## Y2Zr2O7 (space group C2/m)
r²SCAN results
strongest IR peak position: 505 cm⁻¹
integrated IR intensity (strongest peak): 2314 km/mol
total intensity of the IR-active modes: 11533 km/mol
largest ω_LO among the polar modes: 910 cm⁻¹

## RbNdP4O12 (space group C2/c)
r²SCAN results
strongest IR peak position: 990 cm⁻¹
integrated IR intensity (strongest peak): 2481 km/mol
total intensity of the IR-active modes: 13000 km/mol
largest ω_LO among the polar modes: 1350 cm⁻¹

## alpha-TeO2 (space group #92)
r²SCAN results
strongest IR peak position: 584 cm⁻¹
integrated IR intensity (strongest peak): 939 km/mol
total intensity of the IR-active modes: 3579 km/mol
largest ω_LO among the polar modes: 800 cm⁻¹

## zabuyelite (Li2CO3)
r²SCAN results
strongest IR peak position: 1489 cm⁻¹
integrated IR intensity (strongest peak): 1109 km/mol
total intensity of the IR-active modes: 3602 km/mol
largest ω_LO among the polar modes: 1624 cm⁻¹

## Yb(OH)2Cl (space group #11)
r2SCAN+rVV10 and HSE06 results
strongest IR peak position: 3681 cm⁻¹
integrated IR intensity (strongest peak): 998 km/mol
total intensity of the IR-active modes: 3191 km/mol
largest ω_LO among the polar modes: 3712 cm⁻¹

## ZnScInS4 (space group #74)
r²SCAN results
strongest IR peak position: 231 cm⁻¹
integrated IR intensity (strongest peak): 1116 km/mol
total intensity of the IR-active modes: 3754 km/mol
largest ω_LO among the polar modes: 386 cm⁻¹

## SnTe3O8 (space group #206)
r²SCAN results
strongest IR peak position: 351 cm⁻¹
integrated IR intensity (strongest peak): 3563 km/mol
total intensity of the IR-active modes: 10511 km/mol
largest ω_LO among the polar modes: 813 cm⁻¹

## LiCaNiF6 (space group #163)
r2SCAN+U and PBEsol+U results
strongest IR peak position: 400 cm⁻¹
integrated IR intensity (strongest peak): 693 km/mol
total intensity of the IR-active modes: 2715 km/mol
largest ω_LO among the polar modes: 587 cm⁻¹

## MoSeS (space group #164)
r2SCAN+rVV10 and r2SCAN results
strongest IR peak position: 352 cm⁻¹
integrated IR intensity (strongest peak): 43.6 km/mol
total intensity of the IR-active modes: 67.0 km/mol
largest ω_LO among the polar modes: 441 cm⁻¹

## CdSnAsP (space group #24)
r2SCAN+rVV10 and r2SCAN results
strongest IR peak position: 305 cm⁻¹
integrated IR intensity (strongest peak): 224 km/mol
total intensity of the IR-active modes: 1088 km/mol
largest ω_LO among the polar modes: 336 cm⁻¹

## Ba3Bi2Te2S4 (space group #166)
r2SCAN+rVV10 and r2SCAN results
strongest IR peak position: 161 cm⁻¹
integrated IR intensity (strongest peak): 2042 km/mol
total intensity of the IR-active modes: 5662 km/mol
largest ω_LO among the polar modes: 266 cm⁻¹

## Na2Sn(C2O4)2 (space group #15)
r²SCAN results
strongest IR peak position: 1677 cm⁻¹
integrated IR intensity (strongest peak): 1935 km/mol
total intensity of the IR-active modes: 7624 km/mol
largest ω_LO among the polar modes: 1737 cm⁻¹

## K3TcO2(CN)4 (space group #2)
r²SCAN results
strongest IR peak position: 778 cm⁻¹
integrated IR intensity (strongest peak): 1003 km/mol
total intensity of the IR-active modes: 2530 km/mol
largest ω_LO among the polar modes: 2174 cm⁻¹

## ZrS3 (space group #63)
r2SCAN+rVV10 and r2SCAN results
strongest IR peak position: 242 cm⁻¹
integrated IR intensity (strongest peak): 682 km/mol
total intensity of the IR-active modes: 1030 km/mol
largest ω_LO among the polar modes: 533 cm⁻¹

## cubic ZnO2
r²SCAN results
strongest IR peak position: 263 cm⁻¹
integrated IR intensity (strongest peak): 602 km/mol
total intensity of the IR-active modes: 760 km/mol
largest ω_LO among the polar modes: 457 cm⁻¹

## ZrTaVO6 (space group #102)
r2SCAN+U and HSE06 results
strongest IR peak position: 521 cm⁻¹
integrated IR intensity (strongest peak): 2045 km/mol
total intensity of the IR-active modes: 13807 km/mol
largest ω_LO among the polar modes: 804 cm⁻¹

## CaMnGe (space group #129)
r2SCAN+U and HSE06 results
strongest IR peak position: 188 cm⁻¹
integrated IR intensity (strongest peak): 355 km/mol
total intensity of the IR-active modes: 915 km/mol
largest ω_LO among the polar modes: 230 cm⁻¹

## CuAu-ordered InGaP2 (space group #115)
r²SCAN results
strongest IR peak position: 320 cm⁻¹
integrated IR intensity (strongest peak): 827 km/mol
total intensity of the IR-active modes: 1470 km/mol
largest ω_LO among the polar modes: 368 cm⁻¹
observed: Ga0.5In0.5P (R3m): zone-centre LO phonon = 380 cm⁻¹ (film, GaP-like LO mode, spontaneously ordered alloy, approximate, Raman scattering)

## Mg3N2 (space group #167)
r²SCAN results
strongest IR peak position: 477 cm⁻¹
integrated IR intensity (strongest peak): 1408 km/mol
total intensity of the IR-active modes: 4310 km/mol
largest ω_LO among the polar modes: 684 cm⁻¹

## PbSn(PO4)2 (space group #14)
r²SCAN results
strongest IR peak position: 1019 cm⁻¹
integrated IR intensity (strongest peak): 1538 km/mol
total intensity of the IR-active modes: 9841 km/mol
largest ω_LO among the polar modes: 1198 cm⁻¹

## BiAsS3 (space group Pnma)
r2SCAN+rVV10 and r2SCAN results
strongest IR peak position: 85 cm⁻¹
integrated IR intensity (strongest peak): 1549 km/mol
total intensity of the IR-active modes: 4189 km/mol
largest ω_LO among the polar modes: 339 cm⁻¹

## Ba2V2O7 (space group P-1)
r²SCAN results
strongest IR peak position: 727 cm⁻¹
integrated IR intensity (strongest peak): 1365 km/mol
total intensity of the IR-active modes: 7217 km/mol
largest ω_LO among the polar modes: 954 cm⁻¹

## Ba8In8O19 (space group #8)
r²SCAN results
strongest IR peak position: 254 cm⁻¹
integrated IR intensity (strongest peak): 2947 km/mol
total intensity of the IR-active modes: 24353 km/mol
largest ω_LO among the polar modes: 647 cm⁻¹

## Sr4PtO6 (space group #167)
r²SCAN results
strongest IR peak position: 457 cm⁻¹
integrated IR intensity (strongest peak): 1711 km/mol
total intensity of the IR-active modes: 6127 km/mol
largest ω_LO among the polar modes: 579 cm⁻¹

## KTeF5 (space group Pbcm)
r²SCAN results
strongest IR peak position: 479 cm⁻¹
integrated IR intensity (strongest peak): 422 km/mol
total intensity of the IR-active modes: 1458 km/mol
largest ω_LO among the polar modes: 630 cm⁻¹

## ZrP2S6 (space group #43)
r2SCAN+rVV10 and r2SCAN results
strongest IR peak position: 580 cm⁻¹
integrated IR intensity (strongest peak): 638 km/mol
total intensity of the IR-active modes: 3909 km/mol
largest ω_LO among the polar modes: 618 cm⁻¹

## Ba2Cu(BO3)2 (space group #12)
r2SCAN and HSE06 results
strongest IR peak position: 1148 cm⁻¹
integrated IR intensity (strongest peak): 3156 km/mol
total intensity of the IR-active modes: 7838 km/mol
largest ω_LO among the polar modes: 1382 cm⁻¹

## Cu2MnSiS4 (space group I-42m)
r2SCAN and PBEsol+U results
strongest IR peak position: 484 cm⁻¹
integrated IR intensity (strongest peak): 1107 km/mol
total intensity of the IR-active modes: 2368 km/mol
largest ω_LO among the polar modes: 522 cm⁻¹

## alpha-SmB3O6
r²SCAN results
strongest IR peak position: 1424 cm⁻¹
integrated IR intensity (strongest peak): 2400 km/mol
total intensity of the IR-active modes: 9965 km/mol
largest ω_LO among the polar modes: 1577 cm⁻¹

## CoSeO3·H2O (space group #14)
r2SCAN+U+rVV10 and HSE06 results
strongest IR peak position: 3412 cm⁻¹
integrated IR intensity (strongest peak): 1228 km/mol
total intensity of the IR-active modes: 5339 km/mol
largest ω_LO among the polar modes: 3599 cm⁻¹

## Rb2MgH4 (space group #62)
r²SCAN results
strongest IR peak position: 544 cm⁻¹
integrated IR intensity (strongest peak): 1788 km/mol
total intensity of the IR-active modes: 8946 km/mol
largest ω_LO among the polar modes: 1380 cm⁻¹

## Sr2GeO4 (space group #14)
r²SCAN results
strongest IR peak position: 709 cm⁻¹
integrated IR intensity (strongest peak): 476 km/mol
total intensity of the IR-active modes: 3784 km/mol
largest ω_LO among the polar modes: 841 cm⁻¹